DFT results

## LiZn3 (P63/mmc), Ga substituting for Li, 1 in 6
DFT (r2SCAN) results
lattice constant a: 5.468 Å
lattice constant c: 4.314 Å
mean distance from the doped site to its 12 nearest neighbours: 2.738 Å
change in volume per atom: 1.254 %

## CrNbSe2S2, isolated sheet
PW91 results
work function: 5.33 eV

## rhombohedral GaAlO3 (R3m, rhombohedral), isolated sheet, thickness 1 layer
PBE+D3(BJ) results
cleavage energy: 0.70 J/m²

## hexagonal LiO, neutral vacant lithium site (site 2 of 2), O-rich environment, 32 atoms per supercell
MACE-MPA-0 (machine-learned potential) results
formation energy: -0.10 eV